We ran DFT-LDA on monoclinic Ca<sub>3</sub>Pt<sub>2</sub>Ga<sub>9</sub> [C2/m] and found that its electronic DOS in a window of about ±0.4 eV centered on the Fermi energy is 0.331 states/eV per atom. We ran r²SCAN on a neutral vacant vanadium site (Va<sub>V</sub>) (14-fold site) in tetragonal V<sub>5</sub>GaB<sub>2</sub> [I4/mcm] (32-atom cell, μ<sub>i</sub> = μ<sub>i</sub>(pure element)) and found that its E<sub>form</sub> is 3.2 eV. We ran HSE12s on triclinic TaMo<sub>3</sub>Se<sub>6</sub>Te<sub>2</sub> [P1] and found that its electronic DOS in a window of about ±0.4 eV centered on the Fermi energy is 0.314 states/eV per atom. When the (0001) surface of Ta3W [R-3m] (4.7 Å film) is calculated with r²SCAN, the average distance from each atom to its closest neighbor is 2.565 angstrom, the vertical distance between the film's topmost and bottommost nuclei is 3.357 angstrom and the shortest interatomic distance d<sub>min</sub> is 2.378 angstrom. When a Cd-on-Pd substitution (CdPd) (site 2 of 5) in tetragonal MnPd<sub>14</sub>Ga [P4/mmm] (1 out of 28) is calculated with HISS, the electronic DOS in a window of about ±0.4 eV centered on the Fermi energy is 0.335 states/eV per atom, the spin polarization near E<sub>F</sub> is -30.38 % and the largest local spin magnetic moment μ<sub>spin</sub> is 4.511 μ_B. When a neutral S-on-W antisite defect (SW) in cubic K<sub>3</sub>WS<sub>4</sub> [I-43m] (32-atom cell, μ<sub>i</sub> = μ<sub>i</sub>(pure element)) is calculated with r2SCAN+SOC, the E<sub>form</sub> is 3.0 eV. When a neutral Ag self-interstitial (Ag<sub>i</sub>) in tetragonal Au<sub>12</sub>AgZn<sub>3</sub> [P4/mmm] (32-atom cell, μ<sub>i</sub> = μ<sub>i</sub>(pure element)) is calculated with HSE (remark: doubtful: it includes the strain energy of another functional's geometry), the E<sub>form</sub> is 2.9 eV. When tetragonal Ni<sub>3</sub>Sn(100) surface [I4/mmm] (d<sub>slab</sub> = 7.5 Å) is calculated with r²SCAN, the average distance from each atom to its closest neighbor is 2.491 angstrom, the vertical distance between the film's topmost and bottommost nuclei is 6.022 angstrom and the shortest interatomic distance d<sub>min</sub> is 2.453 angstrom. We ran r²SCAN on N substituting for O (site 2 of 2) in CuAsO4 [C2/c] (12.5% N) and found that its computed largest eigenvalue gap in the neighborhood of the Fermi level is 2.152 eV and its computed energy gap between occupied and unoccupied states is 1.214 eV. We ran r2SCAN+D3(BJ) on a free-standing 2D crystal of Pd<sub>5</sub>SnSe<sub>2</sub> and found that its computed energy gap between occupied and unoccupied states is 0.000 eV. When a neutral Te-on-Se antisite defect (TeSe) (site 3 of 3) in trigonal TiMoSe<sub>3</sub>Te [P3m1] (24 atoms/cell) is calculated with HSE12s, the electronic DOS in a window of about ±0.4 eV centered on the Fermi energy is 0.195 states/eV per atom. When a neutral Ti-on-Ta antisite defect (TiTa) (site 2 of 2) in rhombohedral TiTa<sub>2</sub>NbC<sub>4</sub> [R3m] (32 atoms/cell) is calculated with r²SCAN, the electronic DOS in a window of about ±0.4 eV centered on the Fermi energy is 0.315 states/eV per atom. We ran GGA-PBEsol on a neutral vacant Ni site (VNi) (site 4 of 4) in orthorhombic MnFePt<sub>2</sub>Ni<sub>4</sub> [Pmm2] (32 atoms/cell) and found that its electronic DOS in a window of about ±0.4 eV centered on the Fermi energy is 0.828 states/eV per atom, its spin polarization near E<sub>F</sub> is -12.60 %, its net magnetic moment of the simulation cell (spin only) is 37.8 μ_B and its largest local spin magnetic moment μ<sub>spin</sub> is 3.464 μ_B. When rhombohedral CoPd<sub>2</sub>PtSe<sub>6</sub> [R-3] is calculated with rVV10, the computed VBM–CBM gap is 0.0 eV. When the (100) surface of PbSe2 [I4/mcm] (9.6 Å film) is calculated with r²SCAN, the valence band maximum below the vacuum level is 4.7 eV. When monoclinic Ti<sub>2</sub>Nb<sub>3</sub>N<sub>5</sub>(010) surface [C2/m] (d<sub>slab</sub> = 8.6 Å) is calculated with HSE (remark: doubtful: it includes the strain energy of another functional's geometry), the surface energy γ is 1.2 J m-2. When an In-on-Hf substitution (InHf) (site 1 of 3) in monoclinic Hf<sub>3</sub>SnO<sub>8</sub> [P2] (1 out of 6) is calculated with r2SCANh, the computed largest eigenvalue gap in the neighborhood of the Fermi level is 4.700 eV, the computed energy gap between occupied and unoccupied states is 0.000 eV, the net magnetic moment of the simulation cell (spin only) is 1 μ_B and the largest local spin magnetic moment μ<sub>spin</sub> is 0.204 μ_B. When rhombohedral Zn<sub>2</sub>In<sub>2</sub>S<sub>5</sub> [R3m] is calculated with rev-vdW-DF2, the formation energy from the elements is -0.7 eV per atom. We ran r2SCAN+SOC on rhombohedral YHfN<sub>2</sub>(11-20) surface [R-3m] (d<sub>slab</sub> = 9.8 Å) and found that its surface energy γ is 2.6 J m-2. We ran HSE12s on Co4CuAl5 [P4/mmm] and found that its electronic DOS in a window of about ±0.2 eV centered on the Fermi energy is 0.209 states/eV per atom. When orthorhombic Gd<sub>2</sub>B<sub>3</sub>C<sub>2</sub>(100) surface [Cmmm] (d<sub>slab</sub> = 8.5 Å) is calculated with GGA-PBEsol, the surface energy γ is 1.8 J m-2. When an Ag-on-Cd substitution (AgCd) (site 1 of 2) in monoclinic Mg<sub>2</sub>CdZnO<sub>4</sub> [Pm] (1 out of 4) is calculated with PBEsol+D3(BJ) (remark: doubtful: it includes the strain energy of another functional's geometry), the substitution energy is 2.9 eV. When a (110)-cut slab of V<sub>2</sub>MoMn (approximately 8 Å thick, with Co on the outermost Mn sites) is calculated with GGA-PBEsol, the average distance from each atom to its closest neighbor is 2.456 angstrom, the out-of-plane distance between the outermost atoms is 6.174 angstrom and the first-neighbor distance from a substitutional site to the film's host atoms is 2.413 angstrom. We ran r²SCAN on tetragonal Zn<sub>3</sub>Se<sub>2</sub>S [I-4m2] and found that its computed VBM–CBM gap is 2.1 eV.